[HSE06 ΔSCF on r2SCAN+rVV10 geometries] (101)-oriented α-cristobalite SiO2 with a single-silanol surface concentration of 4.9 × 10¹⁴ cm⁻², surface O atom (bonded to Si, and to Sb of the adsorbate; 0.4 Å below the adsorbate-free surface's top heavy atom) beside the adsorbed product of the step O-H* + Sb(NMe2)3 → O-Sb(NMe2)2* + HNMe2, 0.61 nm⁻² coverage (remark: its lab check passed, but had no case like this; the product may have lower forms; less sure, as electrons probably drifted into a level that the hole pulls down): O 1s BE (vs. E_vac of the adsorbate-free surface, one-point calibration to experiment) = 536.85 eV, E_B(O 1s) − E_B(substrate O 1s) = -1.10 eV
[r2SCAN ΔSCF on r2SCAN+rVV10 geometries] clean monoclinic HfO2(-111) surface, surface O atom (bonded to 3 Hf, and to W of the adsorbate; 0.8 Å below the adsorbate-free surface's top heavy atom) beside the adsorbed product of the step WF6 → WF5* + F*, 0.76 nm⁻² coverage (remark: its lab check passed, but had no case like this; the product may have lower forms): O 1s BE (vs. E_vac of the adsorbate-free surface, one-point calibration to experiment) = 536.58 eV, E_B(O 1s) − E_B(substrate O 1s) = 1.09 eV, initial-state contribution to the O 1s core-level shift relative to the substrate peak = 0.97 eV, relaxation contribution to the O 1s chemical shift with respect to the substrate peak = 0.12 eV